Computed values

crystal, space group, case, functional, remark, result
orthorhombic rubidium hydroxide, "Cmc21, No. 36", "(130) face, outermost layer RbH, subsurface O", r²SCAN, -, surface energy 0.32 J/m²
tetragonal Ag2MgGeS4, "I-4, No. 82", "(110) face, outermost layer a half-occupied layer of AgMg, subsurface S, from the bulk band edges", r²SCAN, -, electron affinity 4.73 eV
rhombohedral Nb2O3F3, "R-3m, No. 166", "(10-11) face, outermost layer a half-occupied layer of OF2, subsurface Nb", r²SCAN, -, tensile surface stress averaged over directions -0.5 N/m
C40 chromium disilicide, -, "substitutional boron on the silicon site (B_Si), growth conditions most conducive to defect formation", r²SCAN with HSE06 band edges, further charges may be stable, formation energy with Fermi level at valence band top (charge -1) 1.64 eV